Calculated properties

When a surface Ru atom (bonded to 9 Ru, and to S of the adsorbate; 1.2 Å below the adsorbate-free surface's top heavy atom) beside intact adsorbed MeSH on Ru(0001)-(2×2) with 0.25 ML of O in hcp sites (coverage 0.99 per nm²) is calculated with PBEsol ΔSCF on r2SCAN+rVV10 geometries (remark: its lab check passed, but had no case like this), the core-level Ru 3d5/2 binding energy (from the Fermi level, calibrated to one measured line) is 279.69 eV and the core-level Ru 3d5/2 binding-energy shift (relative to the substrate's own line) is -0.30 eV.